DFT results

Compound  Symmetry  Case  Method  Remark  Substitution energy E_sub [eV]
Ge3 Si2 Sn3  No. 25  Mn incorporated on the Si sublattice (next to 2 Ge and 2 Sn), 1 of 8 replaced  HSE06 hybrid DFT  doubtful: it includes the strain energy of another functional's geometry  1.09
Ag3 P1 Se4  No. 31  Te incorporated on the Ag sublattice (site 1 of 2), 1 of 12 replaced  HSE06 hybrid DFT  -  1.55